Simulation summary

Within r2SCAN, CuI (cuprous iodide) in F-43m, No. 216 ([110] tensile deformation with full transverse and shear relaxation) (remark: past the first instability in r2SCAN) is found to have a lowest normal-mode frequency of a small supercell at tensile strain ε = 17.5% (centre-of-mass translations omitted, negative for an unstable mode) of -0.57 THz.
the aqueous conversion of [TaO(HPO4)(OH)3(H2O)]²⁻ (distorted octahedral, singlet, ligand bound by 1 phosphoryl O, protonated at phosphoryl O) to [TaO(PO4)(OH)2(H2O)]²⁻ (octahedral, singlet, ligand bound by 2 phosphoryl O) (balanced by liquid water; ligand, in any protonation state: phosphate) was studied in PBE0-D3(BJ)/SMD//B3LYP-D4 with no outer waters (remark: not checked against measurements), where its standard Gibbs energy change at 25 °C equals 5.7 kJ/mol.
Within r2SCAN molecular dynamics, the recoil ejection of Si from the surface of bare C54-TiSi2(001) (kick along the outward normal to the Si atom, which has 4 Si-Ti and 3 Si-Si bonds to the surface and is outermost, 1.57 nm² cell at 0 K) (remark: not checked against measurements) is found to have an est. post-escape outward K.E. of Si (recoil energy 5.949 eV) of 0.07 eV and an est. post-escape outward K.E. of Si (recoil energy 7.888 eV) of 2.24 eV.
Within HSE06, an N vacancy near the interface of SiO2 on the polar faces of Al0.25Ga0.75N (5.9 Å into the Al0.25Ga0.75N from interface 2, the N face, (000-1), of Al0.25Ga0.75N against SiO2, at a site bonded to 2 Al + 2 Ga) (remark: one site in one model; not converged with the cell's size; an unsure charge correction; this method missed its lab check) is found to have a disproportionation energy U_eff for 2 D^q → D^(q+1) + D^(q−1), q = +2 of -0.04 eV and a disproportionation energy U_eff for 2 D^q → D^(q+1) + D^(q−1), q = +1 of 2.21 eV.
Within PBEsol on HSE06 geometries, B_Ga-As_Ga in GaAs (gallium(III) arsenide) (charge +1, spin 1/2, about Cs symmetry, nucleus: As with 3 Ga at 2.46 to 2.47 Å and 1 As at 2.57 Å, 4.5 Å from the atom with the most spin) is found to have a quadrupole coupling constant e²qQ/h of ⁷⁵As of 115 MHz and a net unpaired spin inside the atomic Voronoi polyhedron of 0.174 electrons.
Within PW6B95-D3(BJ)//ωB97X-D3(BJ), gaseous Pt(CH3CH(CH3)O)F5 (remark: the singlet is spin-contaminated, so the true gap may be twice this; a species has a lower, rearranged form; strong spin-orbit coupling is left out) is found to have a singlet–triplet splitting E(S) − E(T) of 2.2 kJ/mol.
Within HSE06, Ag_Mg in MgO (magnesia) (charge +2, spin 1/2, about D4h symmetry, nucleus: O with 5 Mg at 2.11 to 2.13 Å and 1 Ag at 2.17 Å, 2.17 Å from the atom with the most spin, mean of 2 alike) is found to have a principal component of A(¹⁷O) with the smallest absolute value of -12.6 MHz, a ¹⁷O principal hyperfine coupling constant (middle by magnitude) of -12.6 MHz, a ¹⁷O A-tensor eigenvalue of largest magnitude of -136 MHz and an A_iso^core(¹⁷O) of 34.6 MHz.
the decomposition of surface-bound HCOOH to surface-bound COOH and H on Ir(111) with 2.9 coadsorbed PF3 per nm² (A = 1.03 nm²) was studied in r2SCAN+rVV10//rev-vdW-DF2 (remark: the same calculation in rev-vdW-DF2 missed its lab check on clean surfaces' barriers), where its activation energy from the adsorbed reactant equals 0.60 eV, its reverse barrier referenced to the products adsorbed separately equals 1.46 eV and its ΔETS relative to the clean surface (gas-phase reference for both) equals -0.05 eV.
A Ga atom (neighbours O at 1.80, 1.86, 1.87 and 1.89 Å; nearest metal Ga at 3.02 Å) in amorphous Ga-Zn oxide (Ga:Zn = 2:1) (defect-free, quenched sample 6) was studied in r2SCAN ΔSCF (remark: not checked against measurements; a learned potential made the glass), where its Ga 2p core-level shift (CLS) from the mean Ga binding energy in the pristine film equals 0.09 eV.
An F atom (in F5Mo; bonded to Mo; F-Mo 1.85 Å) of reacted MoF6 (split into F5Mo (on Hf and O) and F (on Hf)) on fluorinated monoclinic HfO2(001), with 7.6 bridging F per nm² (coverage 0.95 per nm²) was studied in HSE06 ΔSCF on r2SCAN+rVV10 geometries (remark: not checked against measurements; one of several forms of this termination; the surface is metastable, as it has a lower form; other products may be lower; less sure, as electrons probably drifted into a level that the hole pulls down), where its EB(F 1s) − EB(F 1s, F bonded to Mo in MoF6 gas) equals -2.16 eV.
Within rev-vdW-DF2, the band of the C-O stretch of O bonded to C and W (one mode per cell) at the reacting site after the step Mo(CO)6 → Mo(CO)5* + CO* on clean W(110) (simulation cell of 1.1 nm²) (remark: the product may have lower forms) is found to have an avg. bond length (stretching bonds) of 1.314 angstrom.
The reaction SiH2Cl* → SiHCl* + H* (decomposition of an adsorbed fragment; the group's H moves to a surface Ge atom that is three or more bonds from its site, and its Si atom bonds to a surface Ge atom that is two bonds from its site) at the two atoms of one dimer (Ge-SiH2Cl and Ge-Cl) on otherwise clean 2×1-reconstructed Ge(001) under an in-plane strain of −1.5% (surface supercell of 2.48 nm²) was studied in r2SCAN+rVV10 (remark: this method missed its lab check on barriers; a higher saddle may lie on the way; a lower path may exist; a state with two lone dangling bonds may have a lower, spin-polarized form; other bonds change too; the reference surface relaxed to a lower form; the surface rearranged as it relaxed), where its forward activation energy equals 1.92 eV and its reverse barrier equals 1.61 eV.
hydrogen interstitial (H_i) in a-In-Hf-Zn-O with In:Hf:Zn = 3:1:2 (local coordination 2 In, mean of 3 sites) was studied in HSE06 (remark: a learned potential made the glass; not checked against measurements; in r2SCAN it would probably ionise first at some sites), where its ΔE‡ of the lowest-barrier hop from H on metal to hydroxyl, defect charge -1 equals 1.00 eV.
Within HSEsol, O_N-B_Si in sinoite (disilicon dinitride oxide) (most favourable atomic arrangement for each defect charge) (remark: one charge would lose its carrier to a band; not checked against measurements) is found to have a (+1/0) CTL above the VBM of -0.03 eV, a pressure dependence of the (+1/0) level above EV, d(ET − EV)/dP of 11 meV/GPa and a shift per unit pressure of the (+1/0) trap depth measured from the conduction band edge, EC − ET of 48 meV/GPa.
Ru on Bi's site in BiSbTe3 in P2/m (an ordered alloy) was studied in DD-RSH-CAM (remark: this method missed its lab check), where its most positive stable charge equals 0.00 e and its lowest stable charge state equals -1 e.
Within r2SCAN+rVV10, one Sr atom on free-standing monolayer 1H-MoS2 with three empty S columns about one ring (where it lands) is found to have a q_Bader(Sr) of 1.53 e, a Sr magnetic moment (Hirshfeld) of 0.00 μ_B, a net spin magnetization of 0.0 μ_B, a nearest-neighbor Sr–S distance of 3.04 angstrom and a nearest-neighbor Sr–Mo distance of 3.24 angstrom.
Within ωB97X-D3(BJ), the gas-phase oxidative addition RhCl3 + HBr → RhHBrCl3 (remark: a species has a lower, rearranged form) is found to have an internuclear distance R(Br-H) of the ruptured bond in the reaction product of 2.90 angstrom, a residual Br···H Mayer bond order in the product after cleavage of that bond of 0.00, a Rh–Br internuclear separation for the product's new bond of 2.46 angstrom, a Mayer's bond order for the new rhodium-bromine bond in the reaction product of 0.62, a Rh–H internuclear separation for the product's new bond of 1.48 angstrom and a Mayer's bond order for the new rhodium-hydrogen bond in the reaction product of 0.92.
Within r2SCAN, a Zn atom (bonded to 4 O; 2.52 Å from the defect) at interstitial H (charge +1; as a hydroxyl; nearest metals In at 2.5 Å, Zn at 2.5 Å, Zn at 2.5 Å, Ga at 2.8 Å and Zn at 3.1 Å) in amorphous InGaZnO4 (a-InGaZnO4) (remark: not checked against measurements; a learned potential made the glass; without the cell's charged background, about 0.2 eV higher per unit of positive charge; with the core hole its sign may differ) is found to have a Zn 1s XPS binding energy shift (initial-state approximation) referenced to the mean of all Zn sites in the defect-free film of 0.53 eV and a Zn 1s binding energy shift in the initial-state approximation, relative to the same atom without the defect of 0.41 eV.
Within r2SCAN, La_Zr in ZrSiO4 (zirconium orthosilicate) in I41/amd, No. 141 (N↑ − N↓ equivalent to 2 μB at q = +1 and 1 μB at q = 0) (remark: less sure for a partly filled level; one charge would lose its carrier to a band; depends on the cell's size; such energies were too low in their lab check) is found to have a vertical transition energy for radiative electron capture, initial charge state +1 of 5.03 eV and a vertical photoionisation energy for hole release from charge state +1 of 0.20 eV.
Within r2SCAN with half a core hole, an O atom (of a hydroxyl; neighbours Ga at 1.90 Å (which has 4 O), Ga at 2.05 Å (5 O); H at 0.984 Å; 0.98 Å from the defect) at interstitial H (charge +1; as a hydroxyl; nearest metals Ga at 2.4 Å, Ga at 2.4 Å, Ga at 2.8 Å, Zn at 3.0 Å and Ga at 3.1 Å) in amorphous phase of In-Ga-Zn-O with 1:4:1 cation stoichiometry (spectral broadening 1 eV, measured ZnO peak used as the energy calibration standard) (remark: such values missed their lab check; a learned potential made the glass) is found to have an O K-edge absorption onset at a cross section of 0.25 Mb of 534.11 eV, a centroid energy of the O K-edge absorption spectrum between 528 and 548 eV of 540.08 eV and a X-ray energy at which the O K-edge absorption has its only peak of 539.5 eV.
Within binary-encounter-Bethe (BEB) theory on G0W0 levels//ωB97X-D3(BJ), gaseous AlMe(SiH3) (name: methyl(silyl)aluminium) (remark: this method missed its lab check) is found to have a maximum total electron ionization cross section σ_max of 12.2 Å².
atomic H adsorbed on Rh(211) precovered with 1.7 (EtCp) per nm² (1.78 nm² cell) was studied in rev-vdW-DF2 (remark: this method missed its lab check on clean surfaces), where its reaction energy of formation from gaseous H2 equals -0.50 eV.
I bound to the Ni vacancy in Ni-Al compound Ni2Al3 in P-3m1, No. 164 (I with 4 Ni and 5 Al neighbors, one Al leaving its site to form the antisite Al_Ni, incl. vacancy formation, μ_I from HI consumed and H2 released, μ_Ni from pure Ni) was studied in r2SCAN+rVV10 on rescaled r2SCAN geometries (remark: not checked against measurements), where its dissolution energy neglecting zero-point vibrations equals 5.05 eV and its energy of solution corrected for zero-point vibrations using r2SCAN frequencies equals 5.07 eV.
The etch step (*Ge)SiCl3 + *Ge-Cl → *Ge + *Ge + SiCl4(g) (SiCl4 leaving, with a neighbour's Cl; once the site has reacted with 2 Cl2) on Cl/Si0.5Ge0.5(100)-(2×1) at a coverage of one Cl on each dimer atom (at the Si that starts bonded to Cl at 2.07, Cl at 2.07, Cl at 2.08, Cl at 2.68 and Ge at 2.55 Å, whose 2.55 Å bond breaks, 1.22 nm² cell) was studied in HSE06-D3(BJ)//r2SCAN+rVV10 (remark: includes the strain of a crowded layer; its k-points omit Γ, so the gap may be too wide; may include the relief of strain in an etched pit; one random arrangement of the alloy), where its calculated electronic gap of the thin product slab (surface states included, no gas-phase products present) equals 1.10 eV, its highest occupied energy level of the slab relative to vacuum after the reaction step and removal of any gaseous product equals -6.75 eV and its lowest unoccupied orbital energy ε_LUMO of the slab relative to E_vac (post-step, any volatile product removed) equals -5.64 eV.